Computed values

DFT (PBEsol) run on Pa3P4 (I-43d), neutral P vacancy, 28-atom cell finished: density of states within about 0.4 eV of the Fermi level = 1.427 states/eV per atom
DFT-LDA run on In3NP2 (Imm2), (100) surface, 7.9 Å film finished: electron affinity = 4.56 eV
HSE12 run on ZnHgGe2P3As (No. 1) finished: hole mass (harmonic mean over directions) = 0.182 m_e
r2SCAN meta-GGA run on Ca2MgPt7P3 (No. 119) finished: density of states within about 0.4 eV of the Fermi level = 0.309 states/eV per atom